rhombohedral Y5Fe2B6 in R-3m
functional: DFT-r2SCAN
largest sphere-integrated spin magnetic moment: 1.51 μB

YVO4 in P4/nbm
functional: DFT-r2SCAN
average Bader volume of Y: 12.1 Å³
average Bader volume of V: 6.8 Å³
average Bader volume of O: 12.8 Å³

orthorhombic PdTeO4 in Pbcn
functional: DFT-r2SCAN
DOS effective mass m_d* of the conduction band: 0.93 m_e
300 K effective density of conduction-band states N_C: 2.2e+19 cm⁻³
ΔE to next CB (same spin): 0.58 eV
m_h*: 2.7 m_e
density-of-states mass m_d* for holes: 8.1 m_e
effective DOS N_v (T = 300 K): 5.8e+20 cm⁻³

tetragonal YIrSn3 in I4mm
functional: DFT-r2SCAN
electric field gradient V_zz at Y: -0.54 ×10²¹ V/m²
asymmetry parameter of the electric field gradient at Y: 0.00